Computed values

Heusler Co2GeMn, Ga_Mn center, 1/8 substitution / DFT-PBEsol / lattice constant a 5.660 Å / average distance from the impurity site to the 8 nearest atoms 2.440 Å / change in average atomic volume 0.338 %
WP2 [Cmc21], Cd substituting for W, 1 in 12 / DFT-PBEsol / lattice constant a 3.174 Å / unit-cell edge length b 11.21 Å / c 4.980 Å / average distance from the impurity site to the 7 nearest atoms 2.637 Å / change in average atomic volume 1.964 %
La3Pd4Ge4 [C2/m] / DFT-PBEsol / lattice constant a 5.989 Å / unit-cell edge length b 25.18 Å / c 4.146 Å
Bi2SSb4Te8 [No. 1], As_Bi center (next to 2 S and 4 Te), 1/4 substitution / r2SCAN+D3(BJ) / lattice constant a 4.283 Å / unit-cell edge length b 10.62 Å / c 11.24 Å / average distance from the impurity site to the 6 nearest atoms 3.049 Å / change in average atomic volume -0.481 %